DFT results

formula, space group, theory, remark, energy of mixing from HfZrNb2O8 and HfZrGe2O8 in the Pm structure [meV/atom]
NbZrHfGeO8, #6, DFT (PBEsol), doubtful: the cell and its end members may not have kept one structure, 21.10